| Crystal | System | Method | Initial-state Bader charge of Hf (no core hole) [e] | Bader atomic charge q(Hf) in the core-hole final state, hole charge counted [e] |
|---|---|---|---|---|
| bare (-111) surface of monoclinic HfO2 | surface Hf atom (bonded to 6 O, and to C of the adsorbate; 0.8 Å below the adsorbate-free surface's top heavy atom) beside intact adsorbed GaMe3, coverage 0.76 per nm² | r2SCAN on r2SCAN+rVV10 geometries | 2.64 | 2.74 |